Relaxed structures from a DFT study of In on Ga's site next to interstitial N in GaN (P63mc)

They can include metastable forms and reference structures, such as a clean host or a free molecule. Learned potentials proposed many of the starting structures, and made any amorphous part.

A periodic cell (Ga77InN79, charge -1), relaxed in HSE06:
157
Lattice="11.1438 -2.7574 5.1846 -1.592 -8.2721 10.3692 6.3679 -5.5148 -10.3692" pbc="T T T"
N 7.979 -6.452 -8.416
Ga 6.366 -7.33 -7.788
N 9.545 -7.359 -5.826
N 12.704 -7.351 -5.822
N 6.372 -7.336 -5.838
N 4.745 -4.612 -5.779
Ga 6.396 -9.175 -5.222
Ga 4.785 -6.442 -5.166
Ga 7.962 -6.439 -5.171
Ga 11.124 -6.433 -5.185
N 6.438 -9.172 -3.299
N 6.356 -3.678 -3.258
N 9.583 -9.186 -3.241
N 12.746 -9.188 -3.234
N 15.903 -9.195 -3.237
N 4.782 -6.454 -3.215
N 7.97 -6.435 -3.223
N 11.141 -6.429 -3.229
N 3.182 -3.69 -3.208
Ga 4.841 -10.099 -2.685
Ga 7.995 -10.107 -2.596
Ga 11.162 -10.109 -2.592
Ga 14.327 -10.118 -2.589
Ga 6.383 -7.365 -2.59
Ga 9.558 -7.355 -2.588
Ga 12.733 -7.352 -2.591
Ga 4.784 -4.607 -2.595
Ga 7.941 -4.59 -2.61
Ga 15.894 -7.366 -2.538
N 5.317 -10.136 -0.892
N 6.542 -12.99 -0.688
N 8.141 -10.118 -0.655
N 7.966 -4.578 -0.653
N 11.213 -10.114 -0.642
N 14.349 -10.12 -0.634
N 12.736 -7.356 -0.633
N 3.135 -7.295 -0.632
N 6.41 -7.301 -0.643
N 9.574 -7.343 -0.633
N 4.788 -4.623 -0.638
N 11.14 -4.592 -0.636
N 3.225 -1.885 -0.647
In 4.772 -12.114 0.035
Ga 14.338 -11.955 0.003
Ga 8.017 -11.949 -0.015
Ga 11.171 -11.95 -0.007
Ga 9.651 -9.181 0.012
Ga 12.773 -9.191 0.009
Ga 6.598 -9.125 -0.022
Ga 4.779 -6.466 0.01
Ga 7.988 -6.4 -0.001
Ga 11.155 -6.425 0.006
Ga 14.317 -6.441 0.031
Ga 3.204 -3.704 -0.006
Ga 6.368 -3.682 -0.008
Ga 1.646 -0.981 -0.002
N 4.333 -10.084 0.201
N 9.554 -14.708 1.947
N 7.966 -11.951 1.947
N 11.145 -11.942 1.946
N 6.444 -9.165 1.924
N 3.193 -3.684 1.948
N 6.368 -3.675 1.949
N 9.547 -3.692 1.932
N 14.335 -11.96 1.965
N 9.581 -9.186 1.963
N 12.747 -9.192 1.961
N 1.559 -6.395 1.958
N 4.767 -6.444 1.963
N 7.967 -6.426 1.951
N 11.147 -6.431 1.959
N 2.991 -9.093 2.103
N 4.792 -12.04 2.163
Ga 4.716 -10.076 2.278
Ga 6.404 -12.893 2.649
Ga 9.552 -12.867 2.583
Ga 12.728 -12.866 2.598
Ga 7.974 -10.112 2.594
Ga 11.156 -10.111 2.602
Ga 14.332 -10.121 2.61
Ga 6.372 -7.359 2.587
Ga 12.734 -7.353 2.601
Ga 9.553 -7.349 2.592
Ga 1.585 -4.571 2.584
Ga 4.782 -4.604 2.589
Ga 7.957 -4.598 2.588
Ga 11.142 -4.59 2.592
Ga 3.195 -1.849 2.591
Ga 6.365 -1.837 2.594
Ga 3.146 -7.297 2.65
N 14.158 -15.725 4.466
N 9.498 -12.872 4.537
N 12.599 -12.853 4.536
N 4.758 -10.096 4.465
N 7.953 -10.109 4.548
N 6.357 -7.358 4.54
N 9.544 -7.346 4.547
N 1.607 -4.59 4.527
N 4.779 -4.596 4.542
N 7.927 -4.632 4.539
N 11.138 -4.583 4.549
N 6.374 -12.881 4.59
N 1.561 -10.126 4.596
N 11.123 -10.098 4.557
N 3.179 -7.323 4.587
N 12.719 -7.324 4.551
Ga 4.762 -11.917 5.122
Ga 3.193 -9.197 5.14
Ga 6.324 -9.209 5.14
Ga 12.702 -14.683 5.189
Ga 7.936 -11.941 5.197
Ga 11.049 -11.939 5.193
Ga 9.53 -9.181 5.186
Ga 12.697 -9.142 5.195
Ga 7.939 -6.454 5.184
Ga 1.588 -6.419 5.191
Ga 4.78 -6.43 5.192
Ga 11.128 -6.418 5.187
Ga 3.193 -3.678 5.18
Ga 6.363 -3.672 5.18
Ga 9.502 -3.719 5.177
Ga 14.018 -11.799 5.33
N 12.728 -14.697 7.149
N 7.942 -11.94 7.145
N 11.084 -11.941 7.146
N 3.181 -9.192 7.12
N 6.356 -9.193 7.117
N 9.539 -9.181 7.14
N 1.603 -6.426 7.133
N 4.786 -6.43 7.143
N 7.955 -6.438 7.137
N 11.132 -6.415 7.139
Ga 9.519 -12.866 7.785
Ga 12.655 -12.871 7.842
Ga 1.601 -10.115 7.768
Ga 4.768 -10.116 7.754
Ga 7.944 -10.102 7.765
Ga 11.131 -10.104 7.776
Ga 0.021 -7.358 7.762
Ga 3.192 -7.36 7.766
Ga 6.368 -7.363 7.769
Ga 9.549 -7.346 7.777
N 4.783 -10.122 9.714
N 7.958 -10.106 9.719
N 11.149 -10.11 9.728
N 3.236 -7.368 9.721
N 6.389 -7.358 9.723
N 9.566 -7.351 9.731
Ga 7.958 -11.943 10.354
Ga 11.133 -11.945 10.383
Ga 3.2 -9.2 10.359
Ga 6.363 -9.193 10.353
Ga 9.553 -9.199 10.354
N 11.143 -11.96 12.324
N 6.35 -9.183 12.302
N 9.549 -9.221 12.299
Ga 7.932 -10.123 12.914

A periodic cell (Ga77InN79, net moment 1 μB), relaxed in HSE06:
157
Lattice="11.1438 -2.7574 5.1846 -1.592 -8.2721 10.3692 6.3679 -5.5148 -10.3692" pbc="T T T"
N 7.964 -6.436 -8.419
Ga 6.367 -7.345 -7.786
N 9.536 -7.359 -5.825
N 12.691 -7.361 -5.828
N 6.369 -7.342 -5.838
N 4.763 -4.604 -5.799
Ga 6.386 -9.179 -5.221
Ga 4.783 -6.441 -5.175
Ga 7.956 -6.44 -5.176
Ga 11.118 -6.436 -5.186
N 6.388 -9.175 -3.285
N 9.558 -9.19 -3.232
N 12.738 -9.188 -3.239
N 15.917 -9.19 -3.238
N 4.782 -6.444 -3.221
N 7.963 -6.436 -3.225
N 11.14 -6.432 -3.232
N 3.188 -3.688 -3.224
N 6.363 -3.678 -3.232
Ga 4.779 -10.158 -2.779
Ga 7.957 -10.104 -2.578
Ga 11.15 -10.108 -2.593
Ga 14.325 -10.108 -2.6
Ga 6.374 -7.363 -2.592
Ga 9.555 -7.356 -2.589
Ga 12.73 -7.353 -2.595
Ga 15.893 -7.362 -2.557
Ga 4.78 -4.606 -2.589
Ga 7.954 -4.597 -2.595
N 4.092 -10.222 -0.856
N 5.466 -10.227 -0.854
N 6.544 -13.003 -0.695
N 14.346 -10.102 -0.654
N 8.108 -10.104 -0.628
N 11.204 -10.113 -0.642
N 3.157 -7.313 -0.634
N 6.402 -7.32 -0.633
N 9.573 -7.344 -0.634
N 12.741 -7.35 -0.639
N 4.791 -4.618 -0.636
N 7.968 -4.583 -0.644
N 11.147 -4.594 -0.64
N 3.226 -1.89 -0.644
In 4.777 -12.143 0.004
Ga 8.015 -11.949 -0.009
Ga 11.17 -11.949 0.002
Ga 14.322 -11.94 -0.037
Ga 9.646 -9.181 0.011
Ga 12.768 -9.187 0.003
Ga 4.783 -6.449 0.01
Ga 7.99 -6.404 0.001
Ga 11.157 -6.426 0.003
Ga 14.324 -6.436 0.013
Ga 3.203 -3.706 -0.001
Ga 6.372 -3.68 -0.001
Ga 1.645 -0.996 -0.004
Ga 6.609 -9.097 0.078
N 9.546 -14.706 1.95
N 14.313 -11.931 1.899
N 9.547 -3.699 1.938
N 7.957 -11.945 1.951
N 11.144 -11.946 1.953
N 3.158 -9.172 1.99
N 6.39 -9.177 1.992
N 9.568 -9.188 1.965
N 12.743 -9.189 1.957
N 1.586 -6.429 1.953
N 4.776 -6.438 1.962
N 7.963 -6.438 1.954
N 11.147 -6.436 1.956
N 3.187 -3.681 1.951
N 6.367 -3.678 1.953
N 4.772 -11.947 2.088
Ga 6.389 -12.877 2.628
Ga 9.553 -12.868 2.587
Ga 12.745 -12.862 2.603
Ga 4.773 -10.086 2.605
Ga 7.981 -10.117 2.611
Ga 11.154 -10.113 2.599
Ga 14.331 -10.118 2.591
Ga 9.557 -7.351 2.596
Ga 12.737 -7.353 2.594
Ga 3.177 -7.332 2.614
Ga 6.372 -7.337 2.615
Ga 1.593 -4.591 2.585
Ga 4.777 -4.595 2.594
Ga 7.955 -4.602 2.589
Ga 11.145 -4.596 2.587
Ga 3.186 -1.844 2.593
Ga 6.361 -1.836 2.589
N 14.153 -15.754 4.487
N 9.496 -12.872 4.541
N 12.728 -7.338 4.547
N 1.599 -4.596 4.53
N 4.766 -4.601 4.544
N 7.919 -4.643 4.54
N 11.142 -4.596 4.546
N 6.358 -12.874 4.57
N 12.594 -12.86 4.554
N 1.593 -10.117 4.554
N 4.767 -10.103 4.556
N 7.954 -10.111 4.559
N 11.128 -10.102 4.554
N 6.355 -7.361 4.559
N 9.545 -7.352 4.55
N 3.181 -7.348 4.557
Ga 12.681 -14.704 5.174
Ga 4.764 -11.947 5.181
Ga 7.934 -11.948 5.197
Ga 11.054 -11.941 5.192
Ga 3.178 -9.187 5.191
Ga 6.358 -9.195 5.189
Ga 9.542 -9.185 5.19
Ga 12.709 -9.16 5.186
Ga 7.944 -6.457 5.192
Ga 1.593 -6.424 5.184
Ga 4.771 -6.431 5.192
Ga 11.136 -6.432 5.184
Ga 3.182 -3.679 5.187
Ga 6.353 -3.68 5.178
Ga 9.5 -3.747 5.178
Ga 14.092 -11.849 5.26
N 12.732 -14.704 7.135
N 7.953 -11.948 7.145
N 11.126 -11.946 7.146
N 3.183 -9.19 7.142
N 6.364 -9.194 7.138
N 9.548 -9.19 7.142
N 1.605 -6.423 7.131
N 4.779 -6.43 7.139
N 7.96 -6.436 7.142
N 11.141 -6.43 7.137
Ga 0.036 -7.375 7.747
Ga 9.541 -12.87 7.781
Ga 12.713 -12.874 7.793
Ga 1.6 -10.123 7.776
Ga 4.774 -10.114 7.776
Ga 7.954 -10.111 7.773
Ga 11.142 -10.11 7.775
Ga 3.191 -7.35 7.78
Ga 6.364 -7.356 7.771
Ga 9.552 -7.353 7.776
N 4.785 -10.119 9.728
N 7.957 -10.114 9.722
N 11.157 -10.117 9.724
N 3.229 -7.363 9.73
N 6.377 -7.359 9.715
N 9.56 -7.359 9.731
Ga 9.556 -9.216 10.338
Ga 11.147 -11.955 10.365
Ga 7.964 -11.949 10.361
Ga 3.198 -9.198 10.365
Ga 6.368 -9.189 10.36
N 11.153 -11.973 12.31
N 9.554 -9.258 12.29
N 6.355 -9.181 12.31
Ga 7.926 -10.13 12.928

A periodic cell (Ga77InN79, charge +1, net moment 2 μB), relaxed in HSE06:
157
Lattice="11.1438 -2.7574 5.1846 -1.592 -8.2721 10.3692 6.3679 -5.5148 -10.3692" pbc="T T T"
N 8.021 -6.524 -8.425
Ga 6.371 -7.336 -7.773
N 9.543 -7.36 -5.828
N 12.698 -7.361 -5.832
N 6.361 -7.339 -5.826
N 4.727 -4.617 -5.762
Ga 6.381 -9.181 -5.201
Ga 4.765 -6.459 -5.152
Ga 7.955 -6.449 -5.169
Ga 11.122 -6.437 -5.188
N 6.394 -9.175 -3.253
N 6.365 -3.678 -3.262
N 9.552 -9.192 -3.229
N 12.727 -9.191 -3.231
N 15.905 -9.177 -3.226
N 4.773 -6.445 -3.214
N 7.949 -6.429 -3.23
N 11.094 -6.427 -3.238
N 3.178 -3.684 -3.214
Ga 4.785 -10.039 -2.656
Ga 7.965 -10.112 -2.596
Ga 11.138 -10.116 -2.592
Ga 14.305 -10.133 -2.593
Ga 9.527 -7.356 -2.587
Ga 12.646 -7.356 -2.587
Ga 6.369 -7.347 -2.583
Ga 4.781 -4.599 -2.6
Ga 7.952 -4.59 -2.602
Ga 15.621 -7.445 -2.471
N 4.771 -9.932 -0.701
N 7.964 -4.593 -0.652
N 11.141 -4.605 -0.651
N 7.955 -10.122 -0.634
N 11.143 -10.11 -0.638
N 14.321 -10.108 -0.643
N 9.546 -7.359 -0.636
N 12.718 -7.352 -0.636
N 3.163 -7.314 -0.638
N 6.383 -7.334 -0.633
N 4.793 -4.606 -0.649
N 3.223 -1.881 -0.641
In 4.823 -11.974 -0.382
Ga 8.037 -11.967 -0.014
Ga 11.179 -11.946 0
Ga 14.329 -11.945 -0.014
Ga 6.387 -9.159 0.002
Ga 9.552 -9.194 0.002
Ga 12.728 -9.188 0.002
Ga 4.779 -6.433 -0.006
Ga 7.968 -6.422 -0.003
Ga 11.129 -6.436 0.006
Ga 14.29 -6.424 0.037
Ga 3.202 -3.705 -0.009
Ga 6.375 -3.682 -0.006
Ga 9.554 -3.685 -0.019
Ga 1.642 -0.974 -0.014
N 5.252 -12.225 1.7
N 9.567 -14.717 1.948
N 8.073 -11.96 1.947
N 14.324 -11.929 1.933
N 3.205 -3.719 1.943
N 6.378 -3.685 1.949
N 9.552 -3.701 1.93
N 11.192 -11.94 1.952
N 6.36 -9.196 1.964
N 9.543 -9.196 1.956
N 12.728 -9.182 1.953
N 3.117 -9.104 1.951
N 1.556 -6.399 1.951
N 4.782 -6.444 1.951
N 7.967 -6.436 1.951
N 11.138 -6.435 1.957
N 4.297 -11.674 2.298
Ga 9.645 -12.882 2.596
Ga 12.762 -12.868 2.591
Ga 7.964 -10.125 2.602
Ga 11.144 -10.106 2.592
Ga 14.314 -10.096 2.598
Ga 9.553 -7.358 2.594
Ga 12.726 -7.351 2.6
Ga 3.146 -7.278 2.589
Ga 6.386 -7.334 2.595
Ga 1.581 -4.57 2.582
Ga 4.794 -4.612 2.592
Ga 7.963 -4.605 2.592
Ga 11.145 -4.598 2.586
Ga 3.237 -1.91 2.591
Ga 6.373 -1.851 2.586
Ga 6.687 -13.051 2.664
Ga 4.712 -9.809 2.715
N 14.171 -15.703 4.479
N 6.383 -12.874 4.545
N 9.557 -12.869 4.549
N 1.597 -10.115 4.542
N 11.137 -10.108 4.546
N 6.369 -7.358 4.546
N 9.552 -7.353 4.547
N 3.185 -7.343 4.538
N 12.727 -7.339 4.549
N 1.596 -4.582 4.531
N 4.775 -4.601 4.544
N 7.944 -4.618 4.547
N 11.145 -4.579 4.548
N 12.738 -12.867 4.551
N 4.771 -10.061 4.609
N 7.956 -10.111 4.551
Ga 4.762 -11.943 5.148
Ga 12.676 -14.707 5.179
Ga 7.975 -11.938 5.203
Ga 11.143 -11.941 5.189
Ga 14.301 -11.897 5.181
Ga 3.154 -9.166 5.218
Ga 6.387 -9.179 5.219
Ga 9.551 -9.188 5.187
Ga 12.715 -9.17 5.183
Ga 1.602 -6.415 5.161
Ga 4.779 -6.434 5.183
Ga 7.958 -6.445 5.185
Ga 11.138 -6.425 5.185
Ga 3.187 -3.682 5.187
Ga 6.36 -3.681 5.182
Ga 9.525 -3.703 5.181
N 12.62 -14.692 7.135
N 7.953 -11.939 7.144
N 11.124 -11.935 7.141
N 9.544 -9.183 7.141
N 1.632 -6.42 7.103
N 4.788 -6.434 7.132
N 7.962 -6.44 7.137
N 11.131 -6.41 7.138
N 3.178 -9.188 7.154
N 6.374 -9.191 7.158
Ga 0.086 -7.401 7.681
Ga 9.537 -12.867 7.771
Ga 12.707 -12.851 7.779
Ga 1.598 -10.124 7.785
Ga 4.776 -10.118 7.766
Ga 7.965 -10.104 7.791
Ga 11.129 -10.099 7.781
Ga 3.207 -7.35 7.778
Ga 6.371 -7.353 7.777
Ga 9.554 -7.35 7.781
N 0.221 -7.478 9.609
N 4.789 -10.123 9.718
N 7.972 -10.108 9.746
N 11.146 -10.108 9.741
N 3.248 -7.364 9.725
N 6.386 -7.353 9.722
N 9.561 -7.351 9.741
Ga 11.138 -11.962 10.344
Ga 6.366 -9.189 10.348
Ga 3.205 -9.203 10.359
Ga 9.558 -9.187 10.384
N 11.151 -11.989 12.287
N 6.354 -9.182 12.299
N 9.565 -9.193 12.378
Ga 7.907 -10.144 12.893

A periodic cell (Ga77InN79, charge +2, net moment 1 μB), relaxed in HSE06:
157
Lattice="11.1438 -2.7574 5.1846 -1.592 -8.2721 10.3692 6.3679 -5.5148 -10.3692" pbc="T T T"
N 8.006 -6.526 -8.424
Ga 6.366 -7.356 -7.762
N 9.543 -7.362 -5.828
N 12.699 -7.361 -5.828
N 6.363 -7.343 -5.82
N 4.74 -4.617 -5.762
Ga 6.384 -9.187 -5.199
Ga 7.956 -6.463 -5.156
Ga 11.124 -6.439 -5.186
Ga 4.769 -6.469 -5.143
N 6.401 -9.169 -3.251
N 6.368 -3.68 -3.259
N 9.554 -9.192 -3.227
N 12.733 -9.19 -3.23
N 15.911 -9.194 -3.228
N 4.776 -6.443 -3.211
N 7.956 -6.428 -3.224
N 11.106 -6.427 -3.238
N 3.182 -3.685 -3.213
Ga 4.784 -10.008 -2.672
Ga 14.297 -10.151 -2.593
Ga 7.969 -10.11 -2.593
Ga 11.14 -10.116 -2.591
Ga 9.535 -7.358 -2.584
Ga 12.653 -7.357 -2.588
Ga 6.375 -7.341 -2.578
Ga 4.782 -4.6 -2.595
Ga 7.957 -4.59 -2.595
Ga 15.585 -7.507 -2.441
N 6.565 -12.985 -0.723
N 4.77 -9.907 -0.701
N 7.954 -10.122 -0.63
N 11.144 -10.11 -0.639
N 14.324 -10.105 -0.645
N 9.55 -7.358 -0.635
N 12.727 -7.351 -0.639
N 3.161 -7.305 -0.639
N 6.386 -7.326 -0.632
N 4.794 -4.602 -0.647
N 7.965 -4.589 -0.649
N 11.143 -4.605 -0.647
N 3.219 -1.876 -0.639
In 4.806 -11.948 -0.512
Ga 8.036 -11.96 -0.007
Ga 11.176 -11.945 -0.003
Ga 14.324 -11.944 -0.016
Ga 9.555 -9.193 0.003
Ga 12.728 -9.188 0.002
Ga 6.394 -9.146 -0.001
Ga 4.78 -6.428 -0.006
Ga 7.974 -6.417 -0.003
Ga 11.134 -6.437 0.006
Ga 14.291 -6.422 0.043
Ga 3.2 -3.706 -0.01
Ga 6.376 -3.681 -0.002
Ga 9.555 -3.686 -0.018
Ga 1.634 -0.985 -0.015
N 5.312 -12.062 1.748
N 14.316 -11.92 1.931
N 3.111 -9.099 1.943
N 7.976 -6.43 1.95
N 3.201 -3.724 1.943
N 9.553 -3.703 1.932
N 9.559 -14.715 1.952
N 8.057 -11.963 1.957
N 11.188 -11.938 1.95
N 6.371 -9.177 1.96
N 9.541 -9.198 1.957
N 12.726 -9.179 1.951
N 1.549 -6.4 1.952
N 4.781 -6.444 1.952
N 11.14 -6.436 1.957
N 6.377 -3.684 1.953
N 4.328 -11.686 2.261
Ga 9.655 -12.881 2.601
Ga 12.758 -12.865 2.59
Ga 7.966 -10.118 2.61
Ga 11.144 -10.103 2.594
Ga 14.31 -10.087 2.597
Ga 9.557 -7.359 2.595
Ga 12.726 -7.35 2.601
Ga 3.136 -7.261 2.589
Ga 6.399 -7.31 2.595
Ga 1.578 -4.575 2.586
Ga 4.794 -4.611 2.594
Ga 7.962 -4.603 2.594
Ga 11.144 -4.603 2.588
Ga 3.241 -1.926 2.593
Ga 6.367 -1.851 2.589
Ga 6.761 -13.117 2.701
Ga 4.718 -9.694 2.715
N 14.17 -15.709 4.488
N 6.386 -12.882 4.546
N 1.596 -10.116 4.546
N 11.136 -10.109 4.547
N 3.186 -7.35 4.538
N 6.365 -7.365 4.545
N 9.551 -7.356 4.548
N 1.598 -4.587 4.535
N 4.775 -4.603 4.545
N 7.942 -4.622 4.548
N 11.142 -4.584 4.55
N 9.557 -12.87 4.55
N 12.738 -12.868 4.551
N 4.767 -10.086 4.573
N 7.956 -10.114 4.554
N 12.726 -7.337 4.55
Ga 12.674 -14.706 5.176
Ga 4.77 -11.954 5.169
Ga 7.982 -11.936 5.213
Ga 11.143 -11.939 5.192
Ga 14.291 -11.882 5.171
Ga 3.151 -9.172 5.219
Ga 6.39 -9.185 5.217
Ga 9.553 -9.189 5.191
Ga 12.711 -9.167 5.183
Ga 7.958 -6.451 5.186
Ga 1.603 -6.419 5.167
Ga 4.779 -6.435 5.185
Ga 11.135 -6.431 5.187
Ga 3.189 -3.686 5.19
Ga 6.36 -3.684 5.182
Ga 9.523 -3.714 5.178
N 12.66 -14.693 7.137
N 7.956 -11.94 7.148
N 11.128 -11.94 7.145
N 9.543 -9.188 7.145
N 7.961 -6.45 7.138
N 1.633 -6.423 7.113
N 4.789 -6.434 7.133
N 11.129 -6.418 7.142
N 3.182 -9.191 7.151
N 6.37 -9.198 7.153
Ga 0.095 -7.407 7.683
Ga 9.54 -12.868 7.776
Ga 12.706 -12.849 7.788
Ga 1.603 -10.128 7.787
Ga 4.776 -10.119 7.774
Ga 7.964 -10.106 7.796
Ga 11.126 -10.102 7.788
Ga 3.212 -7.352 7.78
Ga 6.367 -7.359 7.776
Ga 9.553 -7.358 7.787
N 4.786 -10.122 9.721
N 3.238 -7.363 9.729
N 6.383 -7.354 9.72
N 7.972 -10.106 9.754
N 11.144 -10.109 9.752
N 9.56 -7.354 9.75
Ga 6.362 -9.188 10.349
Ga 11.136 -11.963 10.35
Ga 3.203 -9.202 10.362
Ga 9.556 -9.188 10.392
N 11.153 -11.989 12.297
N 6.346 -9.18 12.301
N 9.563 -9.188 12.41
Ga 7.888 -10.154 12.883

A periodic cell (Ga77InN79, charge +1, net moment 2 μB), relaxed in HSE06:
157
Lattice="11.1438 -2.7574 5.1846 -1.592 -8.2721 10.3692 6.3679 -5.5148 -10.3692" pbc="T T T"
N 8.022 -6.523 -8.424
Ga 6.372 -7.335 -7.772
N 9.544 -7.36 -5.827
N 12.699 -7.36 -5.831
N 6.362 -7.338 -5.825
N 4.729 -4.617 -5.761
Ga 6.382 -9.18 -5.2
Ga 4.767 -6.458 -5.151
Ga 7.956 -6.449 -5.168
Ga 11.124 -6.436 -5.187
N 6.395 -9.174 -3.252
N 6.366 -3.678 -3.261
N 9.553 -9.191 -3.228
N 12.728 -9.19 -3.23
N 15.906 -9.177 -3.225
N 4.774 -6.444 -3.213
N 7.95 -6.428 -3.228
N 11.095 -6.426 -3.237
N 3.179 -3.683 -3.213
Ga 4.786 -10.038 -2.655
Ga 7.966 -10.111 -2.595
Ga 11.14 -10.115 -2.591
Ga 14.306 -10.132 -2.592
Ga 9.528 -7.356 -2.586
Ga 12.647 -7.355 -2.586
Ga 6.371 -7.346 -2.581
Ga 4.782 -4.598 -2.599
Ga 7.953 -4.589 -2.601
Ga 15.622 -7.445 -2.47
N 4.772 -9.931 -0.7
N 7.965 -4.592 -0.651
N 11.142 -4.604 -0.65
N 7.956 -10.121 -0.633
N 11.145 -10.11 -0.637
N 14.322 -10.107 -0.642
N 9.547 -7.358 -0.635
N 12.72 -7.351 -0.635
N 3.164 -7.314 -0.637
N 6.385 -7.333 -0.632
N 4.795 -4.605 -0.648
N 3.224 -1.88 -0.64
In 4.825 -11.973 -0.381
Ga 8.038 -11.966 -0.013
Ga 11.18 -11.945 0.001
Ga 14.33 -11.944 -0.013
Ga 6.388 -9.158 0.003
Ga 9.553 -9.194 0.003
Ga 12.73 -9.188 0.003
Ga 4.781 -6.432 -0.005
Ga 7.969 -6.421 -0.001
Ga 11.131 -6.435 0.007
Ga 14.291 -6.423 0.038
Ga 3.204 -3.704 -0.008
Ga 6.377 -3.681 -0.005
Ga 9.555 -3.684 -0.018
Ga 1.643 -0.973 -0.013
N 5.253 -12.224 1.701
N 9.568 -14.716 1.949
N 8.075 -11.959 1.948
N 14.325 -11.928 1.934
N 3.206 -3.719 1.944
N 9.553 -3.7 1.931
N 11.193 -11.94 1.953
N 6.361 -9.196 1.965
N 9.545 -9.195 1.957
N 12.73 -9.181 1.954
N 3.118 -9.103 1.952
N 1.557 -6.399 1.952
N 4.783 -6.443 1.952
N 7.969 -6.435 1.952
N 11.139 -6.435 1.958
N 6.379 -3.685 1.951
N 4.298 -11.673 2.298
Ga 9.646 -12.881 2.597
Ga 12.763 -12.867 2.592
Ga 7.965 -10.124 2.603
Ga 11.145 -10.105 2.593
Ga 14.315 -10.095 2.599
Ga 9.554 -7.357 2.595
Ga 3.147 -7.277 2.59
Ga 6.388 -7.333 2.596
Ga 12.727 -7.35 2.601
Ga 1.582 -4.57 2.583
Ga 4.796 -4.611 2.593
Ga 7.964 -4.604 2.593
Ga 11.146 -4.598 2.587
Ga 3.239 -1.91 2.592
Ga 6.374 -1.85 2.587
Ga 6.688 -13.05 2.665
Ga 4.713 -9.808 2.716
N 14.172 -15.702 4.481
N 6.384 -12.873 4.547
N 9.558 -12.869 4.55
N 1.598 -10.114 4.543
N 11.139 -10.107 4.547
N 6.37 -7.357 4.547
N 9.553 -7.352 4.548
N 3.186 -7.342 4.539
N 1.597 -4.581 4.532
N 4.776 -4.6 4.545
N 7.945 -4.617 4.548
N 11.146 -4.579 4.549
N 12.74 -12.866 4.552
N 4.772 -10.061 4.61
N 7.958 -10.11 4.552
N 12.728 -7.338 4.551
Ga 4.763 -11.942 5.15
Ga 12.677 -14.706 5.18
Ga 7.976 -11.937 5.204
Ga 11.144 -11.94 5.19
Ga 14.302 -11.896 5.182
Ga 3.155 -9.166 5.219
Ga 6.388 -9.178 5.22
Ga 9.553 -9.187 5.188
Ga 12.717 -9.169 5.185
Ga 1.603 -6.414 5.162
Ga 4.781 -6.433 5.184
Ga 7.959 -6.444 5.186
Ga 11.139 -6.424 5.186
Ga 3.189 -3.681 5.188
Ga 6.361 -3.68 5.183
Ga 9.526 -3.702 5.182
N 12.621 -14.691 7.136
N 7.954 -11.938 7.145
N 11.125 -11.935 7.142
N 9.546 -9.182 7.142
N 1.634 -6.419 7.104
N 4.789 -6.433 7.133
N 7.963 -6.439 7.139
N 11.132 -6.41 7.139
N 3.179 -9.187 7.155
N 6.375 -9.19 7.159
Ga 0.087 -7.4 7.682
Ga 9.538 -12.866 7.772
Ga 12.708 -12.85 7.78
Ga 1.599 -10.123 7.786
Ga 4.777 -10.117 7.767
Ga 7.966 -10.104 7.792
Ga 11.13 -10.098 7.782
Ga 6.372 -7.352 7.778
Ga 3.208 -7.349 7.779
Ga 9.555 -7.349 7.782
N 0.222 -7.478 9.61
N 4.79 -10.122 9.719
N 7.974 -10.107 9.747
N 11.147 -10.107 9.742
N 3.249 -7.363 9.726
N 6.388 -7.353 9.723
N 9.562 -7.351 9.742
Ga 11.139 -11.961 10.345
Ga 6.367 -9.188 10.349
Ga 3.206 -9.202 10.36
Ga 9.559 -9.187 10.385
N 11.152 -11.988 12.288
N 6.355 -9.182 12.3
N 9.566 -9.192 12.379
Ga 7.908 -10.143 12.894
